{"formula": "AuNbTa", "sg": "P2₁/m, #11", "xc": "r²SCAN", "Ta 5d PDOS at EF (states/eV/Ta atom)": 0.65, "Nb 4d PDOS at EF (states/eV/Nb atom)": 0.92, "Au 5d PDOS at EF (states/eV/Au atom)": 0.17}
{"formula": "Ga₂Au₅Ba", "sg": "Immm, #71", "xc": "r²SCAN", "Ba 5d PDOS at EF (states/eV/Ba atom)": 0.51, "Au 5d PDOS at EF (states/eV/Au atom)": 0.083, "Ga 4s PDOS at EF (states/eV/Ga atom)": 0.093, "Ga 4p PDOS at EF (states/eV/Ga atom)": 0.55}
{"formula": "Ga₄Pd₃Zr₂", "sg": "Cmce, #64", "xc": "r²SCAN", "Zr 4d PDOS at EF (states/eV/Zr atom)": 1.28, "Pd 4d PDOS at EF (states/eV/Pd atom)": 0.30, "Ga 4s PDOS at EF (states/eV/Ga atom)": 0.037, "Ga 4p PDOS at EF (states/eV/Ga atom)": 0.35}
{"formula": "Ru₆Ti₅As", "sg": "Immm, #71", "xc": "r²SCAN", "Ti 3d PDOS at EF (states/eV/Ti atom)": 0.41, "Ru 4d PDOS at EF (states/eV/Ru atom)": 0.10, "As 4s PDOS at EF (states/eV/As atom)": 0.042, "As 4p PDOS at EF (states/eV/As atom)": 0.009}
{"formula": "Sc3CoSi2", "sg": "Pnma", "xc": "r²SCAN", "Sc 3d PDOS at EF (states/eV/Sc atom)": 0.53, "Co 3d PDOS at EF (states/eV/Co atom)": 0.60, "Si 3p PDOS at EF (states/eV/Si atom)": 0.20}
{"formula": "Ga₃CoSc", "sg": "Pm3̄m, #221", "xc": "r²SCAN", "Sc 3d PDOS at EF (states/eV/Sc atom)": 0.39, "Co 3d PDOS at EF (states/eV/Co atom)": 0.86, "Ga 4s PDOS at EF (states/eV/Ga atom)": 0.044, "Ga 4p PDOS at EF (states/eV/Ga atom)": 0.14}
{"formula": "ZrYAs", "sg": "I4/mmm, #139", "xc": "r²SCAN", "Y 4d PDOS at EF (states/eV/Y atom)": 1.14, "Zr 4d PDOS at EF (states/eV/Zr atom)": 0.92, "As 4s PDOS at EF (states/eV/As atom)": 0.009, "As 4p PDOS at EF (states/eV/As atom)": 0.075}
{"formula": "Pd₂Rh₃Ta₃", "sg": "Pmmm, #47", "xc": "r²SCAN", "Ta 5d PDOS at EF (states/eV/Ta atom)": 0.87, "Rh 4d PDOS at EF (states/eV/Rh atom)": 0.66, "Pd 4d PDOS at EF (states/eV/Pd atom)": 0.34}
{"formula": "SnNb3Se6", "sg": "P6322", "xc": "r²SCAN", "Sn 5s PDOS at EF (states/eV/Sn atom)": 0.022, "Sn 5p PDOS at EF (states/eV/Sn atom)": 0.10, "Nb 4d PDOS at EF (states/eV/Nb atom)": 0.91, "Se 4p PDOS at EF (states/eV/Se atom)": 0.090}
{"formula": "PdY₃", "sg": "Cmcm, #63", "xc": "r²SCAN", "Y 4d PDOS at EF (states/eV/Y atom)": 0.93, "Pd 4d PDOS at EF (states/eV/Pd atom)": 0.098}
{"formula": "AlTi₂", "sg": "Pnma, #62", "xc": "r²SCAN", "Ti 3d PDOS at EF (states/eV/Ti atom)": 0.68, "Al 3p PDOS at EF (states/eV/Al atom)": 0.13}
{"formula": "In₂Pd₈Zr", "sg": "C2/m, #12", "xc": "r²SCAN", "Zr 4d PDOS at EF (states/eV/Zr atom)": 0.74, "Pd 4d PDOS at EF (states/eV/Pd atom)": 0.27, "In 5s PDOS at EF (states/eV/In atom)": 0.11, "In 5p PDOS at EF (states/eV/In atom)": 0.39}
{"formula": "La3RhIrPtSn3", "sg": "P-6", "xc": "r²SCAN", "La 5d PDOS at EF (states/eV/La atom)": 0.53, "La 4f PDOS at EF (states/eV/La atom)": 0.075, "Rh 4d PDOS at EF (states/eV/Rh atom)": 0.42, "Ir 5d PDOS at EF (states/eV/Ir atom)": 0.43, "Pt 5d PDOS at EF (states/eV/Pt atom)": 0.18, "Sn 5s PDOS at EF (states/eV/Sn atom)": 0.018}
{"formula": "Sc₆CS₅", "sg": "C2/m, #12", "xc": "r²SCAN", "Sc 3d PDOS at EF (states/eV/Sc atom)": 0.73, "C 2p PDOS at EF (states/eV/C atom)": 0.043, "S 3p PDOS at EF (states/eV/S atom)": 0.053}
{"formula": "half-Heusler FeVSb", "xc": "r²SCAN", "V 3d PDOS at EF (states/eV/V atom)": 0.18, "Fe 3d PDOS at EF (states/eV/Fe atom)": 0.39, "Sb 5s PDOS at EF (states/eV/Sb atom)": 0.003, "Sb 5p PDOS at EF (states/eV/Sb atom)": 0.026}
{"formula": "Zn₂ZrLa", "sg": "P4/mmm, #123", "xc": "r²SCAN", "La 5d PDOS at EF (states/eV/La atom)": 1.27, "La 4f PDOS at EF (states/eV/La atom)": 0.13, "Zr 4d PDOS at EF (states/eV/Zr atom)": 0.91, "Zn 3d PDOS at EF (states/eV/Zn atom)": 0.012}
{"formula": "Zn₃Ru₂La₄", "sg": "C2/m, #12", "xc": "r²SCAN", "La 5d PDOS at EF (states/eV/La atom)": 0.85, "La 4f PDOS at EF (states/eV/La atom)": 0.092, "Ru 4d PDOS at EF (states/eV/Ru atom)": 0.56, "Zn 3d PDOS at EF (states/eV/Zn atom)": 0.015}
{"formula": "MoV₂O₆", "sg": "P4₂/mnm, #136", "xc": "r2SCAN+U", "V 3d PDOS at EF (states/eV/V atom)": 0.44, "Mo 4d PDOS at EF (states/eV/Mo atom)": 0.37, "O 2p PDOS at EF (states/eV/O atom)": 0.049}
{"formula": "Cu₂ScY", "sg": "Amm2, #38", "xc": "r²SCAN", "Y 4d PDOS at EF (states/eV/Y atom)": 1.15, "Sc 3d PDOS at EF (states/eV/Sc atom)": 1.21, "Cu 3d PDOS at EF (states/eV/Cu atom)": 0.072}
{"formula": "B2 CdDy", "xc": "r²SCAN", "Dy 5d PDOS at EF (states/eV/Dy atom)": 1.48, "Cd 4d PDOS at EF (states/eV/Cd atom)": 0.027}
{"formula": "σ-phase CoV₂", "xc": "r²SCAN", "V 3d PDOS at EF (states/eV/V atom)": 0.92, "Co 3d PDOS at EF (states/eV/Co atom)": 0.76}
{"formula": "FeCrTa₂", "sg": "Cmcm, #63", "xc": "r²SCAN", "Ta 5d PDOS at EF (states/eV/Ta atom)": 0.72, "Cr 3d PDOS at EF (states/eV/Cr atom)": 0.76, "Fe 3d PDOS at EF (states/eV/Fe atom)": 0.92}
{"formula": "monoclinic V₆C₅", "sg": "C2/m, #12", "xc": "r²SCAN", "V 3d PDOS at EF (states/eV/V atom)": 0.97, "C 2p PDOS at EF (states/eV/C atom)": 0.055}
{"formula": "Rh₂Nb₃Ta₃", "sg": "Pmm2, #25", "xc": "r²SCAN", "Ta 5d PDOS at EF (states/eV/Ta atom)": 0.40, "Nb 4d PDOS at EF (states/eV/Nb atom)": 0.49, "Rh 4d PDOS at EF (states/eV/Rh atom)": 0.34}
{"formula": "GaZn₃", "sg": "P2₁/m, #11", "xc": "r²SCAN", "Zn 3d PDOS at EF (states/eV/Zn atom)": 0.007, "Ga 4s PDOS at EF (states/eV/Ga atom)": 0.064, "Ga 4p PDOS at EF (states/eV/Ga atom)": 0.35}
{"formula": "Fe₄YSi", "sg": "Cmmm, #65", "xc": "r²SCAN", "Y 4d PDOS at EF (states/eV/Y atom)": 0.46, "Fe 3d PDOS at EF (states/eV/Fe atom)": 0.43, "Si 3p PDOS at EF (states/eV/Si atom)": 0.19}
{"formula": "Au₂RhSr₆N", "sg": "P2₁/c, #14", "xc": "r²SCAN", "Sr 4d PDOS at EF (states/eV/Sr atom)": 0.45, "Rh 4d PDOS at EF (states/eV/Rh atom)": 0.17, "Au 5d PDOS at EF (states/eV/Au atom)": 0.027, "N 2p PDOS at EF (states/eV/N atom)": 0.29}
{"formula": "HgTlNa₂Cl₆", "sg": "R3, #146", "xc": "r2SCAN+rVV10", "Tl 6s PDOS at EF (states/eV/Tl atom)": 1.23, "Tl 6p PDOS at EF (states/eV/Tl atom)": 0.012, "Hg 5d PDOS at EF (states/eV/Hg atom)": 0.043, "Cl 3p PDOS at EF (states/eV/Cl atom)": 0.27}
{"formula": "AgTiZr₂O", "sg": "P4/mmm, #123", "xc": "r²SCAN", "Zr 4d PDOS at EF (states/eV/Zr atom)": 0.89, "Ti 3d PDOS at EF (states/eV/Ti atom)": 0.77, "Ag 4d PDOS at EF (states/eV/Ag atom)": 0.13, "O 2p PDOS at EF (states/eV/O atom)": 0.045}
{"formula": "MnTaY₂Si₂", "sg": "P4̄m2, #115", "xc": "r²SCAN", "Y 4d PDOS at EF (states/eV/Y atom)": 0.49, "Ta 5d PDOS at EF (states/eV/Ta atom)": 0.56, "Mn 3d PDOS at EF (states/eV/Mn atom)": 0.50, "Si 3p PDOS at EF (states/eV/Si atom)": 0.16}
{"formula": "SnCaSrN", "sg": "Cmcm, #63", "xc": "r²SCAN", "Sr 4d PDOS at EF (states/eV/Sr atom)": 0.073, "Ca 3d PDOS at EF (states/eV/Ca atom)": 0.021, "Sn 5s PDOS at EF (states/eV/Sn atom)": 0.031, "Sn 5p PDOS at EF (states/eV/Sn atom)": 0.35, "N 2p PDOS at EF (states/eV/N atom)": 0.094}
{"formula": "CuScGe₂", "sg": "Cmcm, #63", "xc": "r²SCAN", "Sc 3d PDOS at EF (states/eV/Sc atom)": 0.59, "Cu 3d PDOS at EF (states/eV/Cu atom)": 0.069, "Ge 4s PDOS at EF (states/eV/Ge atom)": 0.061, "Ge 4p PDOS at EF (states/eV/Ge atom)": 0.18}